First-principles data

PBEsol gives AgScS2 (C2, monoclinic) (remark: doubtful) an electron band mass of 0.82 m_e. r2SCAN+D3(BJ) predicts that Bi2STeI2 (P3m1, trigonal) has an electron band mass of 1.74 m_e.